DFT results

optB86b-vdW gives N replacing O (N_O) (next to 1 Si) in SnGeSi2O8 in No. 81 (1-in-16 replacement) a net spin magnetisation per cell of 1 Bohr magnetons and a largest on-site spin moment of 0.560 Bohr magnetons.
BEEF-vdW gives Co replacing Rh (Co_Rh) (site 2 of 2) in BaRh2Si2 in No. 14 (x_Co = 12.5%) an average DOS within approximately ±0.4 eV of the Fermi level of 0.355 states/eV per atom.
TASK gives Zn3Cd5SeTe7 in No. 25 a median of the energy distribution of optical transitions of 5.660 eV.
HISS gives the LaTa2Fe3(1 1 0) surface in No. 123 (8.6 Å thick film) (remark: doubtful: it includes the strain energy of another functional's geometry) a γ_surf of -0.27 J m⁻².
DFT (PBEsol) predicts that Sn replacing Ti (Sn_Ti) in Hf5TiN6 in No. 187 (1-in-4 replacement) has an average DOS within approximately ±0.4 eV of the Fermi level of 0.275 states/eV per atom.
DFT (PBEsol) gives Cd substituting for V in VPd3 in Pm-3m (1 in 8) (remark: doubtful) a net spin magnetisation per cell of 6.38 Bohr magnetons.
r2SCAN+SOC predicts that a neutral Mo-on-Ti antisite (site 4 of 4) in Ti5Mo3 in Pmm2 (32-atom cell) has an average DOS within approximately ±0.4 eV of the Fermi level of 1.325 states/eV per atom.
DFT (PBEsol) predicts that MgNbRuAl in No. 216 has a Poisson's ratio (Hill) of 0.310, an aggregate compressional wave velocity V_P of 6.242 km/s, a polycrystalline transverse sound velocity of 3.277 km/s and a Debye temperature from elastic wave velocities of 439.6 K.
PET-OMat-S (machine-learned potential) gives Pd replacing Pt (Pd_Pt) in YPt2B in No. 153 (1-in-18 replacement) a ΔE_sub of 0.49 eV.
hybrid DFT (HSE06) predicts that Ir replacing Ru (Ir_Ru) (6-fold site) in Sc4Ru7Ge6 in No. 229 (1-in-14 replacement) has a ΔE_sub of -0.87 eV.
r2SCAN+rVV10 predicts that P replacing Se (P_Se) (site 1 of 2) in NbWS3Se in No. 156 (x_P = 25%) has a lattice parameter a of 3.285 Å, a c-axis lattice parameter of 24.80 Å, an average distance from the dopant site to its 3 nearest neighbors of 2.415 Å and a relative change in volume per atom of -0.628 %.
r2SCAN+rVV10 gives F replacing O (F_O) (3-fold site) in cobalt sulphate in No. 62 (1-in-32 replacement) (remark: not the ground state) a net spin magnetisation per cell of 23 Bohr magnetons and a largest on-site spin moment of 2.627 Bohr magnetons.
DFT (PBEsol) predicts that the HfTaC2(1 0 0) surface in No. 129 (9.6 Å thick film) has a γ_surf of 3.69 J m⁻².
DFT (LDA) gives the (10-11) surface of IrPt3Ni3 in R-3 (11.0 Å film) a work function φ of 5.36 eV.
DFT (LDA) predicts that the Ti5ZnSb2(1 0 1) surface in No. 140 (6.9 Å thick film) (remark: doubtful: it includes the strain energy of another functional's geometry) has a γ_surf of 2.01 J m⁻².
DFT (PBEsol) gives Ca3Pd2As4 in No. 12 a formation energy of -0.91 eV per atom.
DFT (PBEsol) predicts that ScZrRh2 in No. 225 has a volume per atom of 16.7 Å3/atom.
SCAN gives a neutral vacancy on the Ge sublattice (V_Ge) (site 3 of 3) in Sn2Ge3Si7 in No. 6 (24 atoms per supercell, pure elements as reference) (remark: doubtful: it includes the strain energy of another functional's geometry) an E_f of 2.59 eV.
r2SCAN+SOC predicts that the LaIr4B4(0 0 1) surface in No. 86 (4.0 Å thick film) has a work function φ of 4.56 eV.
optB86b-vdW gives W replacing Ru (W_Ru) in marcasite-type ruthenium dinitride (1-in-8 replacement) (remark: doubtful: it includes the strain energy of another functional's geometry) a ΔE_sub of -0.54 eV.
DFT (PBEsol) gives S replacing Si (S_Si) (11-fold site) in Fe3Al2Si3 in No. 2 (1-in-12 replacement) a calculated energy gap between occupied and unoccupied states of 0.000 eV.
MS-B86bl predicts that a neutral vacancy on the As sublattice (V_As) in As2Te5 in No. 12 (35-site supercell) has an average DOS within approximately ±0.4 eV of the Fermi level of 0.326 states/eV per atom.
PET-OMat-S (machine-learned potential) predicts that Ca substituting for K in KTaO3 in C2/c (1 in 8) has a ΔE_sub of -1.56 eV.
r2SCAN+rVV10 gives a neutral vacancy on the Ge sublattice (V_Ge) (site 3 of 8) in SnGe4 in No. 8 (30-site supercell) (remark: doubtful: a label or description may not fit the structure that was computed) an average DOS within approximately ±0.4 eV of the Fermi level of 0.207 states/eV per atom.
WC gives HfZrPd12In2 in No. 139 an average DOS within approximately ±0.4 eV of the Fermi level of 0.466 states/eV per atom.
HISS predicts that the (100) surface of Cs2RbMnO4 in Imm2 (15.7 Å film) has an IP of 5.24 eV.
hybrid DFT (HSE06) predicts that Cu replacing Hg (Cu_Hg) in CdHgS2 in No. 33 (1-in-8 replacement) has a calculated maximum gap around the Fermi energy of 1.199 eV and a calculated energy gap between occupied and unoccupied states of 0.000 eV.
hybrid DFT (HSE06) predicts that the (001) surface of PtAu5Cu6 in Immm (11.8 Å film) has a calculated band gap of 0.00 eV.
MACE-MPA-0 (machine-learned potential) predicts that the Hf5NbRh4(1 1 0) surface in No. 123 (4.7 Å thick film) has a γ_surf of 1.53 J m⁻².
DFT (r2SCAN) gives the ScCoP(0 1 0) surface in No. 62 (3.7 Å thick film) a mean nearest-neighbour (NN) spacing of 2.267 Å, a slab thickness d between the centres of the outermost atoms of 2.032 Å and a smallest interatomic separation of 2.160 Å.
DFT (r2SCAN) predicts that Ti4CoBi2 in No. 15 has a lattice parameter a of 11.61 Å, a b of 10.54 Å and a c-axis lattice parameter of 4.852 Å.
N12 gives a neutral V-on-Sb antisite (next to 10 Ti) in Ti10VSb5 in C2 (32-atom cell, from the pure elements) (remark: doubtful: it includes the strain energy of another functional's geometry) an E_f of 2.92 eV.